The etch step (*O)3SiF + H2S(g) → (*O)2SiF(SH) + *OH (H2S breaking the Si-O back bond) on amorphous SiO2 with 4.1 OH per nm² (at the Si that starts bonded to F at 1.58, O at 1.60, O at 1.61 and O at 1.63 Å, whose 1.63 Å bond breaks, 1.45 nm² cell) was studied in r2SCAN+rVV10 (remark: one patch of a glass that a learned potential made; one site of one small amorphous model; the reference surface relaxed to a lower form; the surface is metastable, as it has a lower form), where its length of the new silicon–sulfur bond in the reaction product equals 2.12 Å and its length of the new oxygen–hydrogen bond in the reaction product equals 0.98 Å.
Within a collision-limit estimate on ωB97M(2)//PBE0-D3(BJ), the gas-phase reaction Zr(NMe2)3(OEt) → Zr(NMe2)3 + OEt (remark: not checked against measurements) is found to have a log10 of an upper bound on the high-pressure rate constant in s⁻¹ at 200 °C of -34.7, a log10 of an upper bound on the high-pressure rate constant in s⁻¹ at 300 °C of -25.3 and a log10 of an upper bound on the high-pressure rate constant in s⁻¹ at 400 °C of -18.7.
Within r2SCAN ΔSCF on r2SCAN+rVV10 geometries, a Zr atom (in C6H18N3Zr; bonded to 3 N, and to 2 N of the surface) of the adsorbed product of the step N-H* + Zr(NMe2)4 → N-Zr(NMe2)3* + HNMe2 on β-Si3N4 (0001) facet functionalized with NH2 at 6.0/nm² and NH at 6.0/nm² (surface concentration Γ = 0.67 nm⁻²) (remark: not checked against measurements; the product may have lower forms; less sure for a transition metal in a compound) is found to have a core-level Zr 3d5/2 binding-energy shift (relative to Zr bonded to 4 N in gaseous Zr(NMe2)4) of -1.04 eV, an initial-state part of the Zr 3d5/2 shift (relative to Zr bonded to 4 N in gaseous Zr(NMe2)4) of -0.14 eV and a final-state (screening) part of the Zr 3d5/2 shift (relative to Zr bonded to 4 N in gaseous Zr(NMe2)4) of -0.90 eV.
the Pt_3 cluster on Ru(0001) with a 1/4 ML (2×2) O overlayer in hcp hollow sites (unreacted on the surface) was studied in r2SCAN+rVV10 (remark: this method missed its lab check; the program warned about an electronic state; the slab's magnetism may be an artefact), where its energy of the heaped or upright form less the flat-lying form equals 1.39 eV.